[transition-state theory on r2SCAN+rVV10] a-SiO₂, 1.4 free OH per square nanometre, ligand transfer O* + COCl2 → O-COCl* + Cl*, which hands Cl to a top Si atom (originally bonded to 4 O), A = 1.45 nm² per surface cell (remark: not checked against measurements; one patch of a glass that a learned potential made; the site is in a strained three-membered ring; the surface is metastable, as it has a lower form): log10 of the gas-surface reaction rate per open site in s⁻¹ at 1 Torr and 150 °C, gas phase as the initial state = -12.0, log10 of the gas-surface reaction rate per open site in s⁻¹ at 1 Torr and 250 °C, gas phase as the initial state = -9.6, log10 of the gas-surface reaction rate per open site in s⁻¹ at 1 Torr and 350 °C, gas phase as the initial state = -7.9, common logarithm of the elementary-step rate constant in s⁻¹ at 150 °C, referenced to the adsorbed state = -6.0, common logarithm of the elementary-step rate constant in s⁻¹ at 250 °C, referenced to the adsorbed state = -2.6, common logarithm of the elementary-step rate constant in s⁻¹ at 350 °C, referenced to the adsorbed state = -0.2